[HSE06] Ti3Cu2Al4 in C2/m, (001) surface, 13.5 Å film: work function Φ = 4.21 eV
[PBEsol] Pb4MgS4Se in C2/m, (110) surface, 11.6 Å slab: valence band maximum below the vacuum level = 4.68 eV
[LDA] Cd4SeTe2S in Pm: Debye temperature from elastic constants = 175.0 K
[PBEsol] B2 NiAl in Pm-3m: unit cell dimension a = 2.863 angstrom; vs experimental value: a = 2.881 Å (B2)
[r2SCAN] Ta2Nb4CN5 in P-6m2, neutral Nb-on-Ta antisite, 48-atom cell: mean radial displacement of the defect's first coordination shell (positive outward) = 0.010 angstrom, max. displacement of host atoms = 0.013 angstrom
[r2SCAN] MoWFe4Pt6 in I4/mmm: mass per unit volume = 16.12 g/cm³, average nearest-neighbour interatomic distance = 2.704 angstrom, unit cell dimension a = 3.864 angstrom, unit cell dimension c = 23.10 angstrom, average distance d_avg from Mo to the 12 nearest atoms = 2.762 angstrom, average distance d_avg from W to the 12 nearest atoms = 2.762 angstrom
[r2SCAN] Zn5Zr4Hf in P4/mmm, (110) surface, 7.0 Å slab: average nearest-neighbour interatomic distance = 2.834 angstrom, slab thickness between the outermost nuclei = 4.783 angstrom, closest atom–atom distance = 2.772 angstrom
[PBEsol+DMFT] La2FeAlC in P4/mmm: calculated electronic band gap = 0.00 eV
[r²SCAN+rVV10] ZrFeF6 in Fm-3m: density of states N(E) averaged over approximately EF ± 0.4 eV = 0.503 states/eV per atom, spin polarization near the Fermi level = -100 %, maximum local spin moment = 3.772 μ_B
[r2SCAN] TiNb4C4 in I4/m: atomic volume = 12.3 Å3/atom
[PBEsol] Mn2TaTi3, film, in (101) orientation,, thickness: approx. 11 Å, indexing: ordered cell, substitution: Re for outermost Mn: average nearest-neighbour interatomic distance = 2.474 angstrom, thickness t measured between outermost atomic centres = 10.15 angstrom, substituent–host nearest-neighbor distance in the film = 2.423 angstrom
[r²SCAN+rVV10] GaInV4C2 in P-6m2, (11-20) surface, 7.4 Å slab: work function Φ = 3.92 eV
[PBEsol+DMFT] CrBa2O3F in P4/nmm: largest long-lived d-shell local moment in the paramagnetic state = 2.901 μ_B, maximum short-time (τ = 0) d-shell moment = 3.042 μ_B
[MACE-MPA-0 (machine-learned potential)] kyanite (Al2SiO5) in P-1, Cd_Al (site 2 of 4), 1 in every 8 substituted: energy of substitution = 6.92 eV
[vdW-DF2] Nb2ZrSnS8 in P3m1, Al_Sn, 1 in every 4 substituted: density of states N(E) averaged over approximately EF ± 0.4 eV = 0.442 states/eV per atom
[LDA] Cu4MgCaSr2P4 in C2/m (remark: doubtful: it includes the strain energy of another functional's geometry): ΔEf = -0.76 eV/atom
[r2SCAN] WTiO3 in C2/m: atomic volume = 10.6 Å3/atom
[vdW-DF-cx] PtNi3Si4 in P21/m (remark: doubtful: it includes the strain energy of another functional's geometry): ΔEf = -0.55 eV/atom
[r2SCAN] Ga6Al2N5As3 in P1, neutral Al vacancy (next to 2 N), 32-atom cell: max. displacement of host atoms = 1.240 angstrom
[TM] NiSbO2 in C2221, (110) surface, 8.8 Å slab: work function Φ = 3.63 eV
[r2SCAN] Co4Y2Si3P in P4mm, neutral V_Y (next to 8 Co, 4 P and 4 Si), calculated in a cell of 40 atoms: density of states N(E) averaged over approximately EF ± 0.4 eV = 0.539 states/eV per atom
[PBEsol] Hf4N5 in I4/m, neutral Hf vacancy, 36-atom cell, N-rich: formation energy = 1.13 eV
[vdW-DF-cx] Au2AgSn in P4/mmm, neutral Au-on-Ag antisite, 32-atom cell, from the pure elements (remark: doubtful: it includes the strain energy of another functional's geometry): formation energy = 0.06 eV
[PBEsol] Ga2Cu2Y in P4/nmm, neutral V_Ga (5-fold site), 30-atom supercell, elemental reference states: formation energy = 2.04 eV